When the gas-phase reaction ZnCl(OEt) → ZnCl + OEt is calculated with a collision-limit estimate on r²SCAN-D4//PBE0-D3(BJ) (remark: not checked against measurements), the log10 of an upper bound on the high-pressure rate constant in s⁻¹ at 200 °C is -17.3, the log10 of an upper bound on the high-pressure rate constant in s⁻¹ at 300 °C is -11.0 and the log10 of an upper bound on the high-pressure rate constant in s⁻¹ at 400 °C is -6.6.
We ran a collision-limit estimate on PBE0-D3(BJ) on the gas-phase reaction FeCp(SiH3)(CO)2 → FeCp(CO)2 + SiH3 (remark: not checked against measurements) and found that its log10 of an upper bound on the high-pressure rate constant in s⁻¹ at 200 °C is -6.7, its log10 of an upper bound on the high-pressure rate constant in s⁻¹ at 300 °C is -2.2 and its log10 of an upper bound on the high-pressure rate constant in s⁻¹ at 400 °C is 1.0.
When the gas-phase reaction FeCl → Fe + Cl is calculated with a collision-limit estimate on r²SCAN-D4//PBE0-D3(BJ) (remark: not checked against measurements; a ground state's spin is unsure), the log10 of an upper bound on the high-pressure rate constant in s⁻¹ at 200 °C is -25.9, the log10 of an upper bound on the high-pressure rate constant in s⁻¹ at 300 °C is -18.7 and the log10 of an upper bound on the high-pressure rate constant in s⁻¹ at 400 °C is -13.7.
We ran a collision-limit estimate on ωB97M(2)//PBE0-D3(BJ) on the gas-phase reaction Cu(acac)(C2H4) → Cu(acac) + C2H4 (acac: acetylacetonato) (remark: not checked against measurements) and found that its log10 of an upper bound on the high-pressure rate constant in s⁻¹ at 200 °C is -0.5, its log10 of an upper bound on the high-pressure rate constant in s⁻¹ at 300 °C is 2.8 and its log10 of an upper bound on the high-pressure rate constant in s⁻¹ at 400 °C is 5.0.
When the gas-phase reaction La(vinyl)3 → La(vinyl)2 + vinyl is calculated with a collision-limit estimate on CCSD(T)//PBE0-D3(BJ) (remark: not checked against measurements; the program warned about an electronic state), the log10 of an upper bound on the high-pressure rate constant in s⁻¹ at 200 °C is -17.5, the log10 of an upper bound on the high-pressure rate constant in s⁻¹ at 300 °C is -11.2 and the log10 of an upper bound on the high-pressure rate constant in s⁻¹ at 400 °C is -6.7.
When the gas-phase reaction GaBr3(NHMe2) → GaBr3 + HNMe2 is calculated with a collision-limit estimate on CCSD(T)//PBE0-D3(BJ) (remark: not checked against measurements), the log10 of an upper bound on the high-pressure rate constant in s⁻¹ at 200 °C is 1.4, the log10 of an upper bound on the high-pressure rate constant in s⁻¹ at 300 °C is 4.4 and the log10 of an upper bound on the high-pressure rate constant in s⁻¹ at 400 °C is 6.5.
We ran a collision-limit estimate on CCSD(T)//PBE0-D3(BJ) on the gas-phase reaction SOCl2 → SOCl + Cl (remark: not checked against measurements) and found that its log10 of an upper bound on the high-pressure rate constant in s⁻¹ at 200 °C is -5.7, its log10 of an upper bound on the high-pressure rate constant in s⁻¹ at 300 °C is -1.8 and its log10 of an upper bound on the high-pressure rate constant in s⁻¹ at 400 °C is 1.0.
When the gas-phase reaction Mo(nPr)F5 → MoF5 + nPr is calculated with a collision-limit estimate on PBE0-D3(BJ) (remark: not checked against measurements), the log10 of an upper bound on the high-pressure rate constant in s⁻¹ at 200 °C is 9.1, the log10 of an upper bound on the high-pressure rate constant in s⁻¹ at 300 °C is 11.1 and the log10 of an upper bound on the high-pressure rate constant in s⁻¹ at 400 °C is 12.5.
When the gas-phase reaction Sb(SMe)3 → Sb(SMe)2 + SMe is calculated with a collision-limit estimate on ωB97M(2)//PBE0-D3(BJ) (remark: not checked against measurements), the log10 of an upper bound on the high-pressure rate constant in s⁻¹ at 200 °C is -8.2, the log10 of an upper bound on the high-pressure rate constant in s⁻¹ at 300 °C is -3.5 and the log10 of an upper bound on the high-pressure rate constant in s⁻¹ at 400 °C is -0.2.
We ran a collision-limit estimate on ωB97M-V//PBE0-D3(BJ) on the gas-phase reaction SnH2(OMe2) → SnH2 + Me2O (remark: not checked against measurements) and found that its log10 of an upper bound on the high-pressure rate constant in s⁻¹ at 200 °C is 9.5, its log10 of an upper bound on the high-pressure rate constant in s⁻¹ at 300 °C is 10.7 and its log10 of an upper bound on the high-pressure rate constant in s⁻¹ at 400 °C is 11.6.
We ran a collision-limit estimate on CCSD(T)//PBE0-D3(BJ) on the gas-phase reaction SnMe(NMe2)3 → Sn(NMe2)3 + Me (remark: not checked against measurements) and found that its log10 of an upper bound on the high-pressure rate constant in s⁻¹ at 200 °C is -11.1, its log10 of an upper bound on the high-pressure rate constant in s⁻¹ at 300 °C is -6.0 and its log10 of an upper bound on the high-pressure rate constant in s⁻¹ at 400 °C is -2.4.
When the gas-phase reaction PtCl2(PMe3)2 → PtCl2(PMe3) + PMe3 is calculated with a collision-limit estimate on CCSD(T)//PBE0-D3(BJ) (remark: not checked against measurements), the log10 of an upper bound on the high-pressure rate constant in s⁻¹ at 200 °C is -3.3, the log10 of an upper bound on the high-pressure rate constant in s⁻¹ at 300 °C is 0.6 and the log10 of an upper bound on the high-pressure rate constant in s⁻¹ at 400 °C is 3.4.